Calculated properties

| Formula | Space group | Functional | Remark | Static dielectric constant κ |
|---|---|---|---|---|
| Pb3SnO6 | R-3 | PBEsol | - | 48 |
| K3NbSeTe3 | R3m | PBEsol | doubtful | 10 |